First-principles data

We ran HSE06 on Cs2KHTe (space group P4/mmm) and found that its calculated Eg (direct) is 2.61 eV, its calculated band-gap energy (incl. SOC) is 2.20 eV and its calculated direct band gap with SOC is 2.50 eV.

When Li2ThSnSe4 (space group P2/m) is calculated with HSE06, the calculated energy gap is 1.2 eV.